Formula  Space group  Theory  Density of electronic states g(E) within roughly 0.4 eV on either side of the Fermi level [states/eV per atom]
Ti2NbC3  Immm  DFT-r2SCAN  0.251
MoTiSi2  #25  DFT (LDA)  0.467